[r²SCAN] Sc5Co4Ga (P4/mmm), uniaxial strain ∥ [100]: +2.4%, transverse dimensions constant: magnetic moment = 0.2 μB/atom
[TASK] BaSrSn4O6 (Amm2): calculated smallest direct gap = 1.671 eV
[r²SCAN] Co4Mn3Fe (Im-3m): density of states within about 0.2 eV of the Fermi level = 0.651 states/eV per atom, spin polarisation near the Fermi level = 65.28 %, shear modulus (Hill average) = 118.5 GPa, Young's modulus (Hill average) = 298.5 GPa, elastic constant C11 = 326.3 GPa, elastic constant C12 = 146.9 GPa
[rVV10] C8H9NO (P-1): formation energy = -0.2 eV/atom